DFT results

Cr2AgScO8 (I-4m2, #119) was studied in DFT-HSE06, where its V/N equals 12.5 Å³/atom.
Within DFT-r2SCAN, LuScTaNbO8 (P2) is found to have a V/N of 12.1 Å³/atom.